wolfram (W) in Im-3m, W-site V impurity at the edge dislocation (b = 1/2⟨111⟩), Burgers vector b = 1/2⟨111⟩, ξ = ⟨112⟩, glide on (110), linear defect density of 1 per 7.7 Å
functional: PBEsol
distance from V to its nearest atom (in the bulk): 2.71 Å
Löwdin charge of V (in the bulk): 0.33 e

elemental silicon (Si) in Fd-3m, V interstitial at the perfect screw dislocation, Burgers vector 1/2⟨110⟩, line along ⟨110⟩, core structure: glide set, reconstructed with a double period, one defect per 15.4 Å of line
functional: r2SCAN
distance from V to its nearest atom (in the bulk, charge +1): 2.47 Å
Löwdin charge of V (in the bulk, charge +1): 0.61 e
Hirshfeld moment of V (in the bulk, charge +1): 2.41 μB